Computed values

hydroxylated w-ZnO(0001) with a bridging OH coverage of 5.6 nm⁻², surface O atom (bonded to Zn, and to Sn of the adsorbate; 0.6 Å above the adsorbate-free surface's top heavy atom) beside the adsorbed product of the step O-H* + SnI4 → O-SnI3* + HI, coverage 0.92 per nm² by r2SCAN+rVV10 (remark: the slab has an unscreened polarization field; the product may have lower forms) -> bond distance R(O–Zn) 1.93 Å, substrate–adsorbate bond distance d(O–Sn) 1.90 Å